Calculated properties

PBEsol run on delafossite AgInO2 (R-3m), +1.2% shear strain between [11-20] and [0001] (remark: doubtful: the gap is so narrow that the bands may be inverted) finished: hole mass (harmonic mean over directions) = 1.109 m_e
MS-B86bl run on orthorhombic tridymite (silica) (C222₁, No. 20), -2% uniaxial strain along [100] (remark: doubtful) finished: hole mass (harmonic mean over directions) = 2.442 m_e